| formula | case | theory | remark | average Sn bond length to host neighbours at a threefold surface-layer site [Å] |
|---|---|---|---|---|
| bare InN(0001)-2×2 surface with In adatoms | neutral Sn atom on In's site, in-plane supercell area 1.30 nm² | r2SCAN+rVV10 | its electronic state is in doubt; the polar slab has an unscreened field | 2.21 |